According to r²SCAN+SOC, NbSeBr$_{3}$ [P2/c, #13] (remark: The undoped crystal's own electrons and holes change the coefficient by 10 μV/K or more up to 10¹⁹ per cm³ at 900 K, and the second set's often at heavier doping and lower temperature too. Those values hang on the gap, and on giving electrons and holes the same relaxation time. r2SCAN usually makes a gap too narrow. HSE06 gives these bands a gap of 1.68 eV) has a undoped Seebeck coefficient with scattering by density of states (600 K) of -137 μV/K and a undoped Seebeck coefficient with scattering by density of states (900 K) of -116 μV/K.
According to r²SCAN+SOC, n-type conduction in cadmium indium selenide [I$\bar{4}$2m, #121] has a Seebeck coefficient at 300 K (doping 1e+18 per cm³) of -243 μV/K, a Seebeck coefficient at 300 K (doping 1e+19 per cm³) of -88 μV/K and a Seebeck coefficient at 300 K (doping 1e+20 per cm³) of -25 μV/K.